Calculated properties

| Compound | Symmetry | Method | Remark | Formation energy from the elements [eV atom⁻¹] |
|---|---|---|---|---|
| Y2GaTe | Cmcm | PBEsol | - | -1.09 |
| CuFeSb | P4/nmm | r2SCAN | - | 0.05 |
| Pd2P | Fm-3m | PET-OMat-S (machine-learned potential) | - | -0.43 |
| KNa2YBr5Cl | P1 | LDA | doubtful: it includes the strain energy of another functional's geometry | -2.01 |